DFT results

Within DFT-r2SCAN, Li₃AgNp₂S₆ (C2/m) is found to have an electron effective mass of 12.00 m₀.
Within DFT-r2SCAN, AlAsO₄ (aluminum arsenate) (I4₁md) is found to have an electron effective mass of 0.35 m₀.
CsRbHg2F8 (I-4) was studied in DFT-r2SCAN, where its electron effective mass equals 25.00 m₀.
Within DFT-r2SCAN, Ca2CeThN4 (P2/m) is found to have an electron effective mass of 9.00 m₀.
Within r²SCAN+rVV10, CuSb₂F₈ (C2/m) is found to have an electron effective mass of 17.00 m₀.
Within r²SCAN+U, CrSbO₄ (chromium antimonate) (I4̄m2) is found to have an electron effective mass of 0.70 m₀.
InTiSn2Cl8 (P-1) was studied in r²SCAN+U+rVV10, where its electron effective mass equals 2.70 m₀.
Within r²SCAN+rVV10, Zn₂(TeO₃)Cl₂ (Pccn) is found to have an electron effective mass of 6.00 m₀.